Calculated properties

[MS2] RuTaAs [No. 216] (remark: doubtful): conduction-band effective mass = 0.30 m₀
[GGA-PBEsol] Na2ZnO2 [Ibam]: conduction-band effective mass = 0.29 m₀
[PBEsol+D3] LiCsSe [No. 187]: conduction-band effective mass = 0.35 m₀
[r2SCAN-L] ScInK2S4 [No. 164]: conduction-band effective mass = 1.04 m₀
[HSE] scandium vanadate [No. 63]: conduction-band effective mass = 1.05 m₀
[N12] GaInZnSe4 [No. 82]: conduction-band effective mass = 0.13 m₀
[GGA-PBEsol] scandium oxyorthosilicate [No. 141]: conduction-band effective mass = 0.75 m₀
[HSE] ZnSr2O2Cl2 [No. 139]: conduction-band effective mass = 0.37 m₀